Calculated properties

CaPdIn2, (001) thin film, thickness ~8 Å, Cd replacing the outermost In atoms / HSE06 / computed bandgap 0.0 eV
NbWS4 [R3m, No. 160] / rVV10 / DOS within ~0.4 eV of EF 0.378 states/eV per atom